DFT results

When the (10-11) surface of HfNi6Si6 [P6/mmm] (3.7 Å film) is calculated with SevenNet-0 (machine-learned potential), the γ_surf is 1.3 J/m^2.

When the (11-20) surface of Ag5Cu [P-3m1] (8.5 Å film) is calculated with r²SCAN, the average distance from each atom to its closest neighbor is 2.697 Å, the distance between the top and bottom atomic planes of the slab is 7.200 Å and the closest atom–atom distance is 2.432 Å.

When the (10-10) surface of Ta4W5 [P-3m1] (7.8 Å film) is calculated with HSE, the work function is 4.1 eV.

We ran TM on the (010) face of Cd₂HgSeTe₂ [Cmc2₁] (11.7 Å thick film) (remark: doubtful: it includes the strain energy of another functional's geometry) and found that its γ_surf is 0.2 J/m^2.

We ran vdW-DF2 on the (010) face of TiCoNi₄Al₄ [Cm] (6.1 Å thick film) (remark: doubtful: it includes the strain energy of another functional's geometry) and found that its γ_surf is 1.3 J/m^2.

We ran vdW-DF-C09 on Hf₂MoO₆ [C2/m] and found that its maximum spin magnetic moment on a single atom is 1.584 Bohr magnetons.

When the (100) face of Zn₂In₃ [P4/mbm] (7.2 Å thick film) is calculated with GGA-PBEsol, the electronic DOS in a window of about ±0.2 eV centered on the Fermi energy is 0.357 states/eV per atom.

When the (100) surface of InGa3Al2As6 [C2] (18.2 Å film) is calculated with HISS+SOC, the calculated lowest direct bandgap is 1.712 eV.

When Co incorporated on the Cu sublattice in 3R beta-CuCNS (25% Co doping) is calculated with WC, the total magnetization of the cell is 2 Bohr magnetons and the maximum spin magnetic moment on a single atom is 1.563 Bohr magnetons.

When the (110) surface of Ba2GaSn6 [Fm-3m] (7.2 Å film) is calculated with PET-OMAD-S (machine-learned potential), the γ_surf is 0.4 J/m^2.

We ran r2SCAN+D4 on Cl incorporated on the S sublattice (next to 2 Ba, 3 K and 1 Th) in K₂BaThS₄ [P2/m] (1 of 16 replaced) (remark: doubtful: the moment doesn't fit the electron count, so bands are partly filled on this k-mesh) and found that its total magnetization of the cell is 0.667 Bohr magnetons and its maximum spin magnetic moment on a single atom is 0.054 Bohr magnetons.

We ran GGA-PBEsol on NbMoWCrN₂ [P4mm] and found that its calculated band gap is 0.0 eV.